Relaxed structures from a DFT study of CCHCH2CHCCHC adsorbed on Pt(111)

They can include metastable forms and reference structures, such as a clean host or a free molecule. Learned potentials proposed many of the starting structures, and made any amorphous part.

A slab (C7H5Pt76), relaxed in rev-vdW-DF2 with the first 38 atoms held:
88
Lattice="12.1874 0 0 -6.0937 10.5546 0 0 0 25" pbc="T T F"
Pt 0 0 6
Pt 4.811 0.555 6
Pt 9.622 1.111 6
Pt 2.245 1.667 6
Pt 7.056 2.222 6
Pt -0.321 2.777 6
Pt 4.49 3.333 6
Pt 9.301 3.889 6
Pt 1.924 4.444 6
Pt 6.735 5 6
Pt -0.641 5.555 6
Pt 4.169 6.111 6
Pt -3.207 6.666 6
Pt 1.604 7.222 6
Pt 6.414 7.777 6
Pt -0.962 8.333 6
Pt 3.849 8.888 6
Pt -3.528 9.444 6
Pt 1.283 9.999 6
Pt 3.207 0.37 8.283
Pt 8.018 0.926 8.283
Pt 0.641 1.481 8.283
Pt 5.452 2.037 8.283
Pt 10.263 2.592 8.283
Pt 2.886 3.148 8.283
Pt 7.697 3.703 8.283
Pt 0.321 4.259 8.283
Pt 5.132 4.814 8.283
Pt -2.245 5.37 8.283
Pt 2.566 5.925 8.283
Pt 7.377 6.481 8.283
Pt 0 7.036 8.283
Pt 4.811 7.592 8.283
Pt -2.566 8.147 8.283
Pt 2.245 8.703 8.283
Pt -5.132 9.258 8.283
Pt -0.321 9.814 8.283
Pt 4.49 10.369 8.283
Pt 3.858 1.853 10.518
Pt 1.288 2.987 10.528
Pt 6.112 3.506 10.519
Pt -1.279 4.096 10.524
Pt 3.543 4.646 10.525
Pt 8.344 5.181 10.53
Pt -1.602 6.866 10.523
Pt 1.587 0.183 10.559
Pt 6.425 0.705 10.585
Pt 11.229 1.306 10.555
Pt 8.688 2.371 10.583
Pt 0.988 5.786 10.56
Pt 5.788 6.311 10.553
Pt 3.223 7.45 10.623
Pt -4.171 7.979 10.559
Pt 0.65 8.522 10.564
Pt 5.442 9.061 10.599
Pt -1.968 9.634 10.582
Pt 2.906 10.179 10.6
Pt -0.014 0.23 12.809
Pt 2.282 1.748 12.806
Pt 7.037 2.275 12.848
Pt -0.31 2.918 12.824
Pt 4.509 3.333 12.827
Pt 1.939 4.465 12.831
Pt 6.756 4.959 12.834
Pt -0.652 5.586 12.837
Pt 4.205 6.026 12.832
Pt -3.158 6.625 12.823
Pt -0.986 8.338 12.817
Pt 4.753 0.602 12.856
Pt 9.3 3.924 12.852
Pt 6.468 7.642 12.901
Pt 1.171 10.132 12.908
Pt 9.563 1.225 12.988
Pt 1.56 7.14 12.952
Pt 3.967 8.81 13.033
Pt -3.457 9.454 13.036
C 2.231 8.655 14.003
C -5.177 9.195 13.97
C 4.76 10.02 14.47
C 6.158 9.964 14.836
C 9.92 0.491 14.955
C 1.71 9.555 14.957
H 10.415 1.293 15.526
H 0.803 9.253 15.494
H 0.463 0.03 15.646
C 8.657 0.025 15.669
H 8.035 0.904 15.902
H 2.864 10.146 16.648

A slab (C7H5Pt76), relaxed in rev-vdW-DF2 with the first 38 atoms held:
88
Lattice="12.1874 0 0 -6.0937 10.5546 0 0 0 25" pbc="T T F"
Pt 0 0 6
Pt 4.811 0.555 6
Pt 9.622 1.111 6
Pt 2.245 1.667 6
Pt 7.056 2.222 6
Pt -0.321 2.777 6
Pt 4.49 3.333 6
Pt 9.301 3.889 6
Pt 1.924 4.444 6
Pt 6.735 5 6
Pt -0.641 5.555 6
Pt 4.169 6.111 6
Pt -3.207 6.666 6
Pt 1.604 7.222 6
Pt 6.414 7.777 6
Pt -0.962 8.333 6
Pt 3.849 8.888 6
Pt -3.528 9.444 6
Pt 1.283 9.999 6
Pt 3.207 0.37 8.283
Pt 8.018 0.926 8.283
Pt 0.641 1.481 8.283
Pt 5.452 2.037 8.283
Pt 10.263 2.592 8.283
Pt 2.886 3.148 8.283
Pt 7.697 3.703 8.283
Pt 0.321 4.259 8.283
Pt 5.132 4.814 8.283
Pt -2.245 5.37 8.283
Pt 2.566 5.925 8.283
Pt 7.377 6.481 8.283
Pt 0 7.036 8.283
Pt 4.811 7.592 8.283
Pt -2.566 8.147 8.283
Pt 2.245 8.703 8.283
Pt -5.132 9.258 8.283
Pt -0.321 9.814 8.283
Pt 4.49 10.369 8.283
Pt 1.615 0.213 10.531
Pt 6.409 0.757 10.531
Pt 11.244 1.336 10.546
Pt 8.66 2.425 10.524
Pt 3.223 7.413 10.545
Pt -4.155 7.97 10.523
Pt 0.638 8.521 10.519
Pt 5.461 9.095 10.529
Pt -1.922 9.633 10.528
Pt 2.888 10.207 10.52
Pt 3.855 1.883 10.55
Pt 1.296 3.017 10.625
Pt 6.09 3.542 10.562
Pt -1.279 4.085 10.574
Pt 3.511 4.632 10.608
Pt 8.306 5.194 10.58
Pt 0.97 5.73 10.6
Pt 5.782 6.292 10.553
Pt -1.587 6.818 10.601
Pt 0.005 0.023 12.829
Pt 4.822 0.544 12.835
Pt 9.607 1.146 12.828
Pt 2.274 1.625 12.831
Pt 7.098 2.197 12.824
Pt 9.269 3.91 12.818
Pt 4.142 6.341 12.817
Pt 1.576 7.33 12.803
Pt 6.44 7.86 12.813
Pt -0.972 8.403 12.843
Pt 3.847 9.016 12.823
Pt -3.521 9.46 12.834
Pt 1.275 10.039 12.833
Pt -0.359 2.696 12.905
Pt 4.525 3.232 12.899
Pt -3.264 6.723 12.856
Pt 6.787 5.031 13.035
Pt -0.74 5.712 12.975
Pt 2.053 4.48 13.133
C 0.282 4.185 13.998
C 5.059 4.795 13.967
C 4.205 5.528 14.848
C 2.765 5.24 14.906
C -0.294 4.933 15.039
H -1.271 4.599 15.406
H 4.64 6.199 15.6
C 1.995 5.724 15.906
C 0.508 5.728 16.038
H 0.145 6.774 16.069
H 2.52 6.189 16.751
H 0.249 5.327 17.039

A slab (C7H5Pt76), relaxed in rev-vdW-DF2 with the first 38 atoms held:
88
Lattice="12.1874 0 0 -6.0937 10.5546 0 0 0 25" pbc="T T F"
Pt 0 0 6
Pt 4.811 0.555 6
Pt 9.622 1.111 6
Pt 2.245 1.667 6
Pt 7.056 2.222 6
Pt -0.321 2.777 6
Pt 4.49 3.333 6
Pt 9.301 3.889 6
Pt 1.924 4.444 6
Pt 6.735 5 6
Pt -0.641 5.555 6
Pt 4.169 6.111 6
Pt -3.207 6.666 6
Pt 1.604 7.222 6
Pt 6.414 7.777 6
Pt -0.962 8.333 6
Pt 3.849 8.888 6
Pt -3.528 9.444 6
Pt 1.283 9.999 6
Pt 3.207 0.37 8.283
Pt 8.018 0.926 8.283
Pt 0.641 1.481 8.283
Pt 5.452 2.037 8.283
Pt 10.263 2.592 8.283
Pt 2.886 3.148 8.283
Pt 7.697 3.703 8.283
Pt 0.321 4.259 8.283
Pt 5.132 4.814 8.283
Pt -2.245 5.37 8.283
Pt 2.566 5.925 8.283
Pt 7.377 6.481 8.283
Pt 0 7.036 8.283
Pt 4.811 7.592 8.283
Pt -2.566 8.147 8.283
Pt 2.245 8.703 8.283
Pt -5.132 9.258 8.283
Pt -0.321 9.814 8.283
Pt 4.49 10.369 8.283
Pt 11.22 1.281 10.534
Pt 8.633 2.392 10.524
Pt -1.273 4.049 10.508
Pt 8.337 5.179 10.519
Pt 0.974 5.704 10.526
Pt -1.597 6.847 10.529
Pt 3.205 7.385 10.525
Pt 0.644 8.507 10.526
Pt 5.455 9.059 10.547
Pt 2.866 10.179 10.529
Pt 1.604 0.176 10.565
Pt 6.36 0.734 10.626
Pt 3.849 1.825 10.628
Pt 1.316 2.91 10.608
Pt 6.076 3.508 10.566
Pt 3.545 4.584 10.602
Pt 5.779 6.319 10.57
Pt -4.166 7.973 10.564
Pt -1.912 9.641 10.605
Pt 12.04 0.054 12.847
Pt 9.596 1.112 12.822
Pt -0.374 2.806 12.849
Pt 9.341 3.906 12.815
Pt 6.748 5.035 12.799
Pt -0.652 5.523 12.83
Pt -3.181 6.612 12.812
Pt 1.596 7.186 12.836
Pt -0.878 8.237 12.842
Pt 3.785 8.871 12.81
Pt -3.358 9.36 12.841
Pt 1.308 9.939 12.84
Pt 7.227 2.291 12.879
Pt 1.838 4.464 12.868
Pt 4.111 6.14 12.853
Pt 2.094 1.645 12.991
Pt 4.356 3.462 12.964
Pt 6.332 7.695 13.004
Pt 4.912 0.528 13.189
C -5.261 9.315 13.933
C 5.666 2.206 13.983
C 2.594 0.352 14.48
C -4.229 9.708 14.835
C 4.982 2.868 15.023
C 3.896 0.618 15.089
H 5.422 3.743 15.51
H -3.909 9.084 15.677
H -1.81 10.331 15.684
C 4.056 1.976 15.794
H 3.072 2.449 15.946
H 4.495 1.811 16.795
